Relaxed structures from a DFT study of these cases:
- (2,4-dimethylpentadienyl)(ethylcyclopentadienyl)ruthenium adsorbed on bare Co(0001)
- the reaction Ru(EtCp)(dmpd) → C14H19Ru* + H* (by C-H scission; Ru(EtCp)(dmpd) = (2,4-dimethylpentadienyl)(ethylcyclopentadienyl)ruthenium) on bare Co(0001)
- the reaction Ru(EtCp)(dmpd) → Ru(EtCp)* + dmpd* (Ru(EtCp)(dmpd) = (2,4-dimethylpentadienyl)(ethylcyclopentadienyl)ruthenium) on bare Co(0001)

They can include metastable forms and reference structures, such as a clean host or a free molecule. Learned potentials proposed many of the starting structures, and made any amorphous part.

A slab (C14Co64H20Ru, net moment 114.6 μB), relaxed in r2SCAN+rVV10 with the first 32 atoms held:
99
Lattice="9.8533 0 0 -4.9267 8.5332 0 0 0 27.5" pbc="T T F"
Co 0 1.422 6
Co 2.463 1.422 6
Co 4.927 1.422 6
Co 7.39 1.422 6
Co -1.232 3.556 6
Co 1.232 3.556 6
Co 3.695 3.556 6
Co 6.158 3.556 6
Co -2.463 5.689 6
Co 0 5.689 6
Co 2.463 5.689 6
Co 4.927 5.689 6
Co -3.695 7.822 6
Co -1.232 7.822 6
Co 1.232 7.822 6
Co 3.695 7.822 6
Co 1.232 0.711 8.001
Co 3.695 0.711 8.001
Co 6.158 0.711 8.001
Co 8.622 0.711 8.001
Co 0 2.844 8.001
Co 2.463 2.844 8.001
Co 4.927 2.844 8.001
Co 7.39 2.844 8.001
Co -1.232 4.978 8.001
Co 1.232 4.978 8.001
Co 3.695 4.978 8.001
Co 6.158 4.978 8.001
Co -2.463 7.111 8.001
Co 0 7.111 8.001
Co 2.463 7.111 8.001
Co 4.927 7.111 8.001
Co 6.157 3.561 10.048
Co -0.003 1.428 10.057
Co 2.47 1.419 10.067
Co 4.925 1.42 10.091
Co 7.372 1.415 10.067
Co -1.23 3.555 10.052
Co 1.225 3.557 10.06
Co 3.684 3.559 10.05
Co -2.467 5.689 10.05
Co -0.002 5.707 10.069
Co 2.457 5.692 10.054
Co 4.922 5.691 10.064
Co -3.702 7.829 10.053
Co -1.231 7.824 10.092
Co 1.219 7.831 10.104
Co 3.691 7.824 10.052
Co 1.228 0.715 11.984
Co 3.691 0.713 12.043
Co 8.624 0.714 11.968
Co -0.001 2.845 11.993
Co 2.458 2.846 11.986
Co 4.919 2.896 11.953
Co 7.394 2.853 11.965
Co -1.236 4.972 11.968
Co 1.228 4.973 11.976
Co 3.691 4.979 11.986
Co 6.156 4.982 11.986
Co -2.505 7.094 11.964
Co 2.488 7.095 11.974
Co 4.924 7.113 11.984
Co 6.163 0.729 12.074
Co -0.004 7.101 12.065
C 4.768 0.174 13.934
H 3.77 0.694 13.864
H 6.102 1.96 14.35
C 5.968 0.887 14.386
H -0.803 6.566 14.407
C -0.052 7.341 14.478
H 3.97 8.426 14.823
H 8.419 2.307 14.904
C 1.887 8.504 15.093
H 3.143 2.984 15.154
C 1.214 7.254 15.151
C 8.191 0.261 15.586
H 2.127 0.887 15.636
H 1.612 6.356 15.602
C 8.462 1.738 15.838
Ru 4.808 0.162 16.168
C 3.492 3.116 16.183
H 4.443 3.652 16.156
H -0.393 1.88 16.257
C 2.746 0.706 16.514
H 7.731 2.164 16.53
H 3.455 8.199 16.484
H 2.755 3.748 16.688
C 3.595 1.791 16.89
H 2.272 0.071 17.249
C 4.675 1.598 17.807
H 5.333 2.45 17.955
C -0.476 7.659 18.013
H 0.093 6.751 18.2
H -1.527 7.554 18.243
C 5.16 0.34 18.28
H 7.146 1.137 18.632
H 2.097 7.903 18.707
C 6.511 0.305 18.939
H 6.395 0.347 20.027

A slab (C14Co64H20Ru, net moment 114.6 μB), relaxed in r2SCAN+rVV10 with the first 32 atoms held:
99
Lattice="9.8533 0 0 -4.9267 8.5332 0 0 0 27.5" pbc="T T F"
Co 0 1.422 6
Co 2.463 1.422 6
Co 4.927 1.422 6
Co 7.39 1.422 6
Co -1.232 3.556 6
Co 1.232 3.556 6
Co 3.695 3.556 6
Co 6.158 3.556 6
Co -2.463 5.689 6
Co 0 5.689 6
Co 2.463 5.689 6
Co 4.927 5.689 6
Co -3.695 7.822 6
Co -1.232 7.822 6
Co 1.232 7.822 6
Co 3.695 7.822 6
Co 1.232 0.711 8.001
Co 3.695 0.711 8.001
Co 6.158 0.711 8.001
Co 8.622 0.711 8.001
Co 0 2.844 8.001
Co 2.463 2.844 8.001
Co 4.927 2.844 8.001
Co 7.39 2.844 8.001
Co -1.232 4.978 8.001
Co 1.232 4.978 8.001
Co 3.695 4.978 8.001
Co 6.158 4.978 8.001
Co -2.463 7.111 8.001
Co 0 7.111 8.001
Co 2.463 7.111 8.001
Co 4.927 7.111 8.001
Co 4.928 1.419 10.046
Co -1.235 3.556 10.037
Co 1.236 3.555 10.046
Co 3.678 3.551 10.043
Co 6.169 3.558 10.047
Co -2.476 5.702 10.039
Co -0.003 5.706 10.014
Co 2.472 5.702 10.03
Co -1.247 7.824 10.046
Co -0.004 1.403 10.108
Co 2.442 1.404 10.081
Co 7.405 1.419 10.084
Co 4.922 5.687 10.091
Co -3.728 7.836 10.126
Co 1.24 7.828 10.063
Co 3.715 7.831 10.121
Co 4.915 2.848 11.928
Co -1.205 5.01 11.924
Co 1.21 5.03 11.902
Co 3.706 0.69 11.97
Co 6.134 0.702 12.006
Co 2.467 2.809 12
Co 0.016 2.889 11.953
Co 7.424 2.864 11.992
Co 3.626 4.955 11.997
Co 6.229 4.963 11.996
Co -2.479 7.145 11.97
Co -0.008 7.123 11.966
Co 2.479 7.115 11.996
Co 8.567 0.733 12.14
Co 1.191 0.75 12.201
Co 4.944 7.028 12.209
C 1.163 2.333 13.656
H 0.339 3.113 13.721
H 3.701 4.778 13.732
H 7.765 2.769 13.78
H 2.123 2.927 13.792
H 6.184 4.907 13.77
C 5.625 5.908 13.813
C 7.754 1.631 13.893
C 4.164 5.815 13.884
H 6.69 1.343 13.992
Ru 4.651 8.369 14.281
H 3.041 0.757 14.875
C 1.021 1.499 14.871
H 1.604 6.703 14.875
C -3.857 6.802 14.932
C 3.712 6.505 15.097
C 8.338 1.324 15.231
H -2.829 7.021 15.189
H 2.034 4.275 15.282
C 2.324 1.199 15.572
C 2.325 6.396 15.644
C -0.165 1.463 15.671
C 4.876 6.922 15.82
H 6.462 0.556 15.975
H 2.766 2.128 15.951
C 1.989 4.98 16.112
C 7.313 1.143 16.323
H 2.187 0.517 16.413
H 0.977 4.936 16.521
H 2.215 7.085 16.482
H 6.925 2.127 16.614
H -0.014 1.244 16.728
H 4.887 7.271 16.846
H 2.688 4.644 16.882
H 7.731 0.672 17.215

A slab (C14Co64H20Ru, net moment 114.6 μB), relaxed in r2SCAN+rVV10 with the first 32 atoms held:
99
Lattice="9.8533 0 0 -4.9267 8.5332 0 0 0 27.5" pbc="T T F"
Co 0 1.422 6
Co 2.463 1.422 6
Co 4.927 1.422 6
Co 7.39 1.422 6
Co -1.232 3.556 6
Co 1.232 3.556 6
Co 3.695 3.556 6
Co 6.158 3.556 6
Co -2.463 5.689 6
Co 0 5.689 6
Co 2.463 5.689 6
Co 4.927 5.689 6
Co -3.695 7.822 6
Co -1.232 7.822 6
Co 1.232 7.822 6
Co 3.695 7.822 6
Co 1.232 0.711 8.001
Co 3.695 0.711 8.001
Co 6.158 0.711 8.001
Co 8.622 0.711 8.001
Co 0 2.844 8.001
Co 2.463 2.844 8.001
Co 4.927 2.844 8.001
Co 7.39 2.844 8.001
Co -1.232 4.978 8.001
Co 1.232 4.978 8.001
Co 3.695 4.978 8.001
Co 6.158 4.978 8.001
Co -2.463 7.111 8.001
Co 0 7.111 8.001
Co 2.463 7.111 8.001
Co 4.927 7.111 8.001
Co 0.005 1.423 10.045
Co 7.382 1.429 10.032
Co -1.232 3.561 10.041
Co -2.473 5.677 10.044
Co -3.706 7.83 10.044
Co -1.235 7.836 10.026
Co 1.225 7.829 10.031
Co 2.452 1.449 10.085
Co 4.908 1.449 10.07
Co 1.247 3.551 10.083
Co 6.131 3.556 10.073
Co 0.007 5.68 10.051
Co 2.474 5.685 10.072
Co 4.916 5.689 10.083
Co 3.689 7.817 10.057
Co 3.683 3.569 10.19
Co 6.148 0.723 11.944
Co 8.618 0.734 11.931
Co 7.408 2.851 11.942
Co -2.445 7.067 11.914
Co -0.028 7.095 11.934
Co 1.209 0.714 12.01
Co 3.685 0.693 11.965
Co -0.008 2.86 11.962
Co 1.243 4.94 11.994
Co -1.219 4.97 11.98
Co 6.164 4.958 12.003
Co 2.401 7.145 11.976
Co 4.964 7.14 11.991
Co 4.947 2.867 12.141
Co 2.469 2.808 12.205
Co 3.699 5.071 12.177
C 2.442 1.112 13.733
C 2.917 6.191 13.736
H 2.42 7.239 13.712
H 4.879 7.259 13.732
H 1.527 0.444 13.802
H 3.301 0.407 13.847
C 4.388 6.227 13.831
H 5.226 1.005 13.917
C 5.401 2.013 14.329
H 6.466 2.247 14.326
Ru 3.818 3.65 14.398
H 0.357 2.632 14.519
C 2.389 2.011 14.899
C 2.478 5.353 14.872
H 1.433 5.212 15.117
C 4.754 5.524 15.063
C 0.984 2.317 15.359
H 5.75 5.556 15.488
C 4.821 2.238 15.641
H 0.529 1.41 15.779
C 3.557 5.242 15.81
C 3.42 2.147 15.885
H 0.955 3.098 16.115
H 6.49 3.274 16.517
C 5.764 2.501 16.783
H 3.1 2.43 16.885
H 6.331 1.591 16.999
C 3.488 5.207 17.313
H 1.367 5.622 17.507
H 3.82 6.2 17.641
H 5.25 2.794 17.698
H 1.776 3.926 17.749
H 4.225 4.512 17.717
C 2.117 4.946 17.921
H 2.148 5.102 19

A slab (C14Co64H20Ru, net moment 114.6 μB), relaxed in r2SCAN+rVV10 with the first 32 atoms held:
99
Lattice="9.8533 0 0 -4.9267 8.5332 0 0 0 27.5" pbc="T T F"
Co 0 1.422 6
Co 2.463 1.422 6
Co 4.927 1.422 6
Co 7.39 1.422 6
Co -1.232 3.556 6
Co 1.232 3.556 6
Co 3.695 3.556 6
Co 6.158 3.556 6
Co -2.463 5.689 6
Co 0 5.689 6
Co 2.463 5.689 6
Co 4.927 5.689 6
Co -3.695 7.822 6
Co -1.232 7.822 6
Co 1.232 7.822 6
Co 3.695 7.822 6
Co 1.232 0.711 8.001
Co 3.695 0.711 8.001
Co 6.158 0.711 8.001
Co 8.622 0.711 8.001
Co 0 2.844 8.001
Co 2.463 2.844 8.001
Co 4.927 2.844 8.001
Co 7.39 2.844 8.001
Co -1.232 4.978 8.001
Co 1.232 4.978 8.001
Co 3.695 4.978 8.001
Co 6.158 4.978 8.001
Co -2.463 7.111 8.001
Co 0 7.111 8.001
Co 2.463 7.111 8.001
Co 4.927 7.111 8.001
Co 0.001 1.422 10.063
Co 2.454 1.423 10.064
Co 4.922 1.425 10.055
Co 7.386 1.426 10.054
Co -1.237 3.558 10.053
Co 1.228 3.561 10.058
Co 3.692 3.558 10.053
Co 6.154 3.559 10.054
Co -2.466 5.7 10.07
Co -0.002 5.69 10.059
Co 2.457 5.691 10.059
Co 4.921 5.701 10.07
Co -3.7 7.821 10.106
Co -1.243 7.82 10.07
Co 1.227 7.826 10.053
Co 3.698 7.82 10.069
Co 1.23 0.734 12.013
Co 3.705 0.722 11.968
Co 6.156 0.716 11.978
Co 8.604 0.723 11.968
Co 4.925 2.849 11.983
Co 7.384 2.85 11.981
Co -0.003 2.857 11.976
Co 2.46 2.857 11.977
Co -1.227 4.968 11.975
Co 1.228 4.979 11.99
Co 3.685 4.967 11.976
Co 6.154 4.965 11.97
Co -2.449 7.105 12.04
Co 0.008 7.109 11.977
Co 2.448 7.109 11.978
Co 4.906 7.106 12.044
H -2.829 6.633 14.066
H 5.245 6.648 14.072
H 4.25 1.216 14.445
H 8.138 1.332 14.453
C -2.298 7.199 14.843
C 4.731 7.239 14.842
C -0.037 0.115 15.004
C 2.519 0.081 15.007
C 1.251 0.742 14.963
H -1.33 6.765 15.08
H 3.747 6.842 15.075
H 1.265 1.807 15.181
C 3.729 0.897 15.361
C 8.636 0.969 15.365
H 4.439 0.299 15.935
H 7.898 0.387 15.919
H 3.472 1.797 15.923
H -0.925 1.841 15.953
Ru -3.699 7.634 16.429
H 1.422 2.313 17.509
H 6.562 5.01 17.62
C -3.481 6.036 17.89
H 4.14 6.143 17.932
C 5.091 6.634 18.081
H -1.43 6.927 18.098
C -2.503 7.052 18.152
H 3.403 1.052 18.452
C -4.577 7.992 18.462
C -3.174 8.264 18.509
C 1.621 2.263 18.581
H 9.413 0.167 18.66
C 2.415 1.008 18.92
H 2.17 3.159 18.873
H 0.661 2.28 19.099
H 2.595 0.974 20.002

A slab (C14Co64H20Ru, net moment 114.6 μB), relaxed in r2SCAN+rVV10 with the first 32 atoms held:
99
Lattice="9.8533 0 0 -4.9267 8.5332 0 0 0 27.5" pbc="T T F"
Co 0 1.422 6
Co 2.463 1.422 6
Co 4.927 1.422 6
Co 7.39 1.422 6
Co -1.232 3.556 6
Co 1.232 3.556 6
Co 3.695 3.556 6
Co 6.158 3.556 6
Co -2.463 5.689 6
Co 0 5.689 6
Co 2.463 5.689 6
Co 4.927 5.689 6
Co -3.695 7.822 6
Co -1.232 7.822 6
Co 1.232 7.822 6
Co 3.695 7.822 6
Co 1.232 0.711 8.001
Co 3.695 0.711 8.001
Co 6.158 0.711 8.001
Co 8.622 0.711 8.001
Co 0 2.844 8.001
Co 2.463 2.844 8.001
Co 4.927 2.844 8.001
Co 7.39 2.844 8.001
Co -1.232 4.978 8.001
Co 1.232 4.978 8.001
Co 3.695 4.978 8.001
Co 6.158 4.978 8.001
Co -2.463 7.111 8.001
Co 0 7.111 8.001
Co 2.463 7.111 8.001
Co 4.927 7.111 8.001
Co 4.923 1.421 10.048
Co 1.225 7.825 10.049
Co -0.004 1.424 10.053
Co 2.457 1.441 10.068
Co 7.386 1.424 10.063
Co -1.234 3.559 10.053
Co 1.237 3.561 10.103
Co 3.685 3.559 10.093
Co 6.159 3.562 10.05
Co -2.468 5.693 10.06
Co 0.008 5.681 10.067
Co 2.456 5.687 10.092
Co 4.911 5.684 10.07
Co -3.698 7.822 10.057
Co -1.242 7.821 10.051
Co 3.696 7.825 10.053
Co 1.227 0.708 11.969
Co 3.694 0.703 11.964
Co 6.155 0.712 11.985
Co 8.619 0.711 11.985
Co -0.032 2.83 11.974
Co 4.967 2.827 11.955
Co 7.388 2.846 11.983
Co -1.242 4.982 11.975
Co 3.69 4.982 12.048
Co 6.155 4.98 11.986
Co -2.471 7.111 11.993
Co -0.011 7.119 11.965
Co 4.924 7.113 11.987
Co 2.462 7.156 11.963
Co 2.47 2.834 12.072
Co 1.216 4.985 12.063
H 3.606 4.951 13.879
C 2.665 4.337 13.956
H 3.548 2.29 14.376
C 2.691 2.948 14.425
H 1.11 5.954 14.401
C 1.412 4.919 14.475
H 0.328 0.916 14.831
H 2.646 0.093 14.857
C 1.461 2.665 15.103
C 0.704 3.866 15.139
H 5.81 4.869 15.077
C 1.018 1.324 15.587
H -0.279 3.966 15.578
H 4.268 6.56 15.692
C 2.154 0.334 15.805
H 5.97 3.357 15.987
C 5.839 4.436 16.082
Ru 2.607 4.327 16.182
H -3.154 7.932 16.219
H 2.908 0.734 16.486
H 0.426 1.45 16.499
H 6.725 4.849 16.576
C 3.902 6.013 16.561
C 4.601 4.803 16.856
H 3.518 6.654 17.341
H 4.591 2.899 17.836
C 4.047 3.836 17.75
C 1.847 4.96 18.087
C 2.719 3.841 18.279
H 0.8 4.761 18.305
H 2.148 5.965 18.346
H 2.745 1.695 18.591
H 1.146 2.448 18.708
C 2.207 2.583 18.923
H 2.308 2.656 20.01

A slab (C14Co64H20Ru, net moment 114.6 μB), relaxed in r2SCAN+rVV10 with the first 32 atoms held:
99
Lattice="9.8533 0 0 -4.9267 8.5332 0 0 0 27.5" pbc="T T F"
Co 0 1.422 6
Co 2.463 1.422 6
Co 4.927 1.422 6
Co 7.39 1.422 6
Co -1.232 3.556 6
Co 1.232 3.556 6
Co 3.695 3.556 6
Co 6.158 3.556 6
Co -2.463 5.689 6
Co 0 5.689 6
Co 2.463 5.689 6
Co 4.927 5.689 6
Co -3.695 7.822 6
Co -1.232 7.822 6
Co 1.232 7.822 6
Co 3.695 7.822 6
Co 1.232 0.711 8.001
Co 3.695 0.711 8.001
Co 6.158 0.711 8.001
Co 8.622 0.711 8.001
Co 0 2.844 8.001
Co 2.463 2.844 8.001
Co 4.927 2.844 8.001
Co 7.39 2.844 8.001
Co -1.232 4.978 8.001
Co 1.232 4.978 8.001
Co 3.695 4.978 8.001
Co 6.158 4.978 8.001
Co -2.463 7.111 8.001
Co 0 7.111 8.001
Co 2.463 7.111 8.001
Co 4.927 7.111 8.001
Co 3.674 3.545 10.04
Co -1.236 3.556 10.034
Co 1.235 3.555 10.048
Co 6.167 3.558 10.042
Co -2.474 5.704 10.036
Co -0.001 5.708 10.013
Co 2.473 5.702 10.026
Co -1.245 7.826 10.046
Co -0.002 1.404 10.113
Co 2.442 1.406 10.088
Co 4.931 1.414 10.05
Co 7.403 1.419 10.084
Co 4.92 5.686 10.083
Co -3.723 7.841 10.124
Co 1.244 7.83 10.068
Co 3.716 7.831 10.117
Co 4.908 2.848 11.922
Co -1.202 5.011 11.92
Co 1.214 5.034 11.9
Co 3.704 0.694 11.974
Co 6.139 0.706 12.03
Co 2.449 2.803 12.013
Co 0.006 2.892 11.958
Co 7.419 2.869 11.985
Co 3.627 4.946 11.994
Co 6.235 4.963 11.982
Co -2.47 7.149 11.971
Co -0.003 7.127 11.965
Co 2.491 7.112 11.997
Co 8.564 0.732 12.141
Co 1.177 0.75 12.231
Co 4.965 7.024 12.17
C 1.101 2.36 13.683
H 0.262 3.125 13.735
H 3.773 4.646 13.654
C 7.634 1.595 13.832
H 7.621 2.737 13.793
H 6.237 4.958 13.759
C 4.156 5.735 13.824
C 5.61 5.914 13.832
H 6.564 1.297 13.929
H 2.035 2.961 13.871
Ru 4.581 8.282 14.27
H 2.954 0.775 14.93
C 0.915 1.465 14.851
H 1.827 5.215 14.905
C 3.599 6.346 15.025
C 5.88 6.752 15.016
H 1.526 6.909 15.06
C 8.223 1.211 15.153
C 2.175 6.111 15.436
H -2.973 6.981 15.36
C 2.2 1.193 15.602
C -0.29 1.388 15.623
C 4.689 6.818 15.821
H 6.411 0.273 15.866
H 2.603 2.131 16.003
C 7.193 0.945 16.225
H 2.05 0.503 16.432
H 6.7 1.885 16.501
H -0.154 1.163 16.681
C 1.977 5.925 16.935
H 4.628 7.142 16.852
H 7.638 0.52 17.126
H 0.931 5.708 17.158
H 2.583 5.096 17.309
H 2.256 6.819 17.493

A slab (C14Co64H20Ru, net moment 115.4 μB), relaxed in r2SCAN+rVV10 with the first 32 atoms held:
99
Lattice="9.8533 0 0 -4.9267 8.5332 0 0 0 27.5" pbc="T T F"
Co 0 1.422 6
Co 2.463 1.422 6
Co 4.927 1.422 6
Co 7.39 1.422 6
Co -1.232 3.556 6
Co 1.232 3.556 6
Co 3.695 3.556 6
Co 6.158 3.556 6
Co -2.463 5.689 6
Co 0 5.689 6
Co 2.463 5.689 6
Co 4.927 5.689 6
Co -3.695 7.822 6
Co -1.232 7.822 6
Co 1.232 7.822 6
Co 3.695 7.822 6
Co 1.232 0.711 8.001
Co 3.695 0.711 8.001
Co 6.158 0.711 8.001
Co 8.622 0.711 8.001
Co 0 2.844 8.001
Co 2.463 2.844 8.001
Co 4.927 2.844 8.001
Co 7.39 2.844 8.001
Co -1.232 4.978 8.001
Co 1.232 4.978 8.001
Co 3.695 4.978 8.001
Co 6.158 4.978 8.001
Co -2.463 7.111 8.001
Co 0 7.111 8.001
Co 2.463 7.111 8.001
Co 4.927 7.111 8.001
Co 4.91 1.436 10.03
Co 6.146 3.55 10.036
Co -1.225 3.554 10.032
Co -2.475 5.7 10.027
Co -0.007 5.698 10.021
Co 2.481 5.684 10.044
Co 1.23 7.826 10.042
Co 2.435 1.409 10.1
Co 7.407 1.401 10.084
Co 1.227 3.545 10.056
Co 3.677 3.565 10.076
Co 4.908 5.696 10.074
Co -1.242 7.836 10.052
Co 3.7 7.842 10.077
Co -3.713 7.851 10.098
Co -0.021 1.402 10.169
Co 7.406 2.863 11.92
Co -1.227 4.985 11.937
Co 1.24 5.022 11.909
Co 6.184 4.959 11.93
Co -2.47 7.122 11.949
Co -0.012 7.097 11.947
Co 2.445 7.133 11.947
Co 3.71 0.694 12.01
Co 6.125 0.708 11.975
Co 2.463 2.842 12.009
Co 0.017 2.888 12.018
Co 4.923 2.856 11.998
Co 4.899 7.116 12.037
Co 3.708 4.999 12.11
Co 1.205 0.715 12.252
Co 8.565 0.707 12.271
H 4.958 1.441 13.017
H 8.411 1.94 13.716
C 1.312 2.243 13.691
H 0.437 2.901 13.927
H 2.215 2.904 13.86
C 4.203 5.766 13.872
H 6.472 5.586 14.01
H 1.407 6.026 13.981
H 3.317 0.214 14.24
C 8.19 1.075 14.413
H 7.115 0.929 14.515
C 5.528 5.858 14.482
Ru 4.643 7.913 14.561
C 1.383 1.13 14.674
C 3.299 6.202 14.945
C 1.805 6.187 14.996
C 2.779 0.693 15.065
H 1.419 7.167 15.299
H 3.378 1.558 15.379
C 0.442 1.005 15.748
C 8.879 1.075 15.677
H 1.681 4.129 15.687
H 0.175 5.04 15.848
C 5.449 6.287 15.828
C 1.263 5.107 15.933
H -2.182 8.503 15.882
C 4.073 6.498 16.112
H -3.574 6.41 16.509
H 0.846 0.751 16.727
H 7.165 0.438 16.816
C 8.075 1.027 16.945
H 1.513 5.322 16.974
H 3.664 6.814 17.061
H 7.768 2.042 17.214
H 8.649 0.62 17.779

A slab (C14Co64H20Ru, net moment 114.7 μB), relaxed in r2SCAN+rVV10 with the first 32 atoms held:
99
Lattice="9.8533 0 0 -4.9267 8.5332 0 0 0 27.5" pbc="T T F"
Co 0 1.422 6
Co 2.463 1.422 6
Co 4.927 1.422 6
Co 7.39 1.422 6
Co -1.232 3.556 6
Co 1.232 3.556 6
Co 3.695 3.556 6
Co 6.158 3.556 6
Co -2.463 5.689 6
Co 0 5.689 6
Co 2.463 5.689 6
Co 4.927 5.689 6
Co -3.695 7.822 6
Co -1.232 7.822 6
Co 1.232 7.822 6
Co 3.695 7.822 6
Co 1.232 0.711 8.001
Co 3.695 0.711 8.001
Co 6.158 0.711 8.001
Co 8.622 0.711 8.001
Co 0 2.844 8.001
Co 2.463 2.844 8.001
Co 4.927 2.844 8.001
Co 7.39 2.844 8.001
Co -1.232 4.978 8.001
Co 1.232 4.978 8.001
Co 3.695 4.978 8.001
Co 6.158 4.978 8.001
Co -2.463 7.111 8.001
Co 0 7.111 8.001
Co 2.463 7.111 8.001
Co 4.927 7.111 8.001
Co 2.46 1.425 10.04
Co 4.926 1.429 10.046
Co 7.401 1.402 10.036
Co 1.229 3.56 10.048
Co 6.144 3.577 10.038
Co -1.235 7.829 10.042
Co -0.018 1.431 10.075
Co -1.22 3.566 10.066
Co 3.692 3.576 10.063
Co -2.465 5.677 10.075
Co -0.012 5.688 10.052
Co 2.475 5.698 10.089
Co 4.92 5.699 10.12
Co -3.712 7.815 10.069
Co 1.247 7.808 10.074
Co 3.698 7.806 10.118
Co 7.349 2.828 11.916
Co 1.25 0.733 11.955
Co 3.692 0.723 11.977
Co 6.135 0.735 11.957
Co 2.479 2.842 11.951
Co 4.924 2.841 11.977
Co 0.013 2.855 12.029
Co 1.227 4.975 11.955
Co -2.447 7.113 11.96
Co -0.028 7.119 11.959
Co 8.618 0.766 12.061
Co 6.194 4.947 12.051
Co -1.224 4.985 12.057
Co 3.693 4.974 12.073
Co 2.414 7.149 12.12
Co 4.971 7.14 12.11
Ru -1.686 3.325 14.029
C 2.879 5.786 13.993
C 4.344 5.753 14.008
C 3.651 7.966 13.999
C 4.816 7.116 14.109
C 2.446 7.169 14.115
H 8.583 0.498 14.245
H 1.113 3.513 14.447
H 4.896 4.91 14.396
H 2.287 4.978 14.398
H 0.348 7.06 14.554
H -4.101 7.417 14.559
H 5.967 0.132 14.692
H 1.041 1.223 14.936
C 0.184 3.776 14.949
C 1.238 7.606 14.897
H -3.175 5.511 15.054
H 5.161 3.064 15.301
H 0.175 4.794 15.323
C -2.348 4.877 15.343
C -0.359 2.67 15.681
H -1.504 5.448 15.714
C 0.507 1.456 15.864
C 7.157 3.623 15.94
H -0.054 0.578 16.185
C 8.162 2.646 16.169
C 5.725 3.235 16.223
C 1.436 7.385 16.4
H 1.266 1.673 16.622
H 7.824 1.695 16.574
H 1.589 6.327 16.623
H 5.682 2.31 16.8
H 5.216 4.02 16.788
H 2.314 7.927 16.761
H 0.566 7.729 16.964

A slab (C14Co64H20Ru, net moment 115.7 μB), relaxed in r2SCAN+rVV10 with the first 32 atoms held:
99
Lattice="9.8533 0 0 -4.9267 8.5332 0 0 0 27.5" pbc="T T F"
Co 0 1.422 6
Co 2.463 1.422 6
Co 4.927 1.422 6
Co 7.39 1.422 6
Co -1.232 3.556 6
Co 1.232 3.556 6
Co 3.695 3.556 6
Co 6.158 3.556 6
Co -2.463 5.689 6
Co 0 5.689 6
Co 2.463 5.689 6
Co 4.927 5.689 6
Co -3.695 7.822 6
Co -1.232 7.822 6
Co 1.232 7.822 6
Co 3.695 7.822 6
Co 1.232 0.711 8.001
Co 3.695 0.711 8.001
Co 6.158 0.711 8.001
Co 8.622 0.711 8.001
Co 0 2.844 8.001
Co 2.463 2.844 8.001
Co 4.927 2.844 8.001
Co 7.39 2.844 8.001
Co -1.232 4.978 8.001
Co 1.232 4.978 8.001
Co 3.695 4.978 8.001
Co 6.158 4.978 8.001
Co -2.463 7.111 8.001
Co 0 7.111 8.001
Co 2.463 7.111 8.001
Co 4.927 7.111 8.001
Co 4.922 1.42 10.026
Co -2.468 5.686 10.025
Co 0.002 5.683 10.037
Co 2.459 5.689 10.037
Co -1.235 7.827 10.046
Co 1.235 7.824 10.036
Co 0.014 1.391 10.115
Co 2.448 1.425 10.09
Co 7.409 1.425 10.089
Co -1.239 3.543 10.058
Co 1.231 3.54 10.066
Co 3.691 3.559 10.087
Co 6.151 3.557 10.074
Co 4.918 5.686 10.076
Co -3.701 7.827 10.072
Co 3.691 7.843 10.078
Co 6.142 0.687 11.945
Co -1.22 5.003 11.94
Co -2.428 7.075 11.94
Co 3.72 0.713 11.976
Co 4.943 2.781 12.007
Co -0.031 2.873 11.985
Co 1.22 4.984 11.963
Co 3.634 5 12.05
Co 6.201 5.002 12.027
Co 0.01 7.112 11.952
Co 2.441 7.11 11.951
Co 4.898 7.102 11.998
Co 1.306 0.63 12.139
Co 2.44 2.858 12.056
Co 7.372 2.86 12.053
Co 8.603 0.746 12.169
C -1.146 2.163 13.798
C 2.169 1.463 13.895
H -0.211 2.744 13.95
Ru 4.942 4.206 13.892
C -4.87 8.497 14.028
C 1.469 0.235 14.137
C 8.725 0.773 14.172
H 3.221 1.391 14.165
H 1.756 2.433 14.18
H 7.851 2.735 14.177
H 4.778 7.444 14.245
H -2.952 6.67 14.398
H -1.578 7.778 14.562
H 6.623 0.641 14.652
H 2.559 7.637 14.731
C -2.645 7.656 14.758
C 7.572 0.175 14.933
H 1.746 4.548 14.861
H 3.792 2.159 15.818
C 4.298 3.109 15.793
C 5.704 3.289 15.831
C 3.667 4.394 15.797
C 4.715 5.359 15.848
H -2.798 7.677 15.846
H 6.44 2.502 15.863
C 2.193 4.678 15.853
C 5.971 4.685 15.855
H -2.907 5.14 15.91
H 4.564 6.426 15.908
H 7.722 0.308 16.014
H 2.055 5.735 16.098
H 1.527 2.75 16.61
C 1.452 3.809 16.867
H 0.392 4.068 16.89
H 1.858 3.938 17.872
